CrCo$_{2}$ [No. 63], +1% biaxial strain in the (001) plane; PBEsol; volume: 10.4 Å³/atom
CrAsSe$_{4}$ [No. 12], spins up-up-down; HSEsol; computed band gap: 0.00 eV
AgAlSe$_{2}$ (silver aluminum selenide) [No. 33]; r2SCAN; electron effective mass: 0.16 m_e
Co$_{2}$Au$_{2}$CuSb [No. 187]; r2SCAN; magnetic moment: 0.50 μB/atom
TiNb$_{4}$ [No. 69]; PBEsol; density of states within about 0.2 eV of the Fermi level: 1.566 states/eV per atom
Pd$_{3}$Si$_{4}$ [No. 12]; SevenNet-0 (machine-learned potential) (remark: without LO-TO splitting); highest zone-center phonon: 326 cm-1
PtCoSn [C2/m], on the lattice of PtCoGa; TM; magnetic moment: 0.32 μB/atom
Ir$_{12}$Co$_{2}$Ni [No. 87]; PET-OMat-S (machine-learned potential); formation energy: 0.00 eV/atom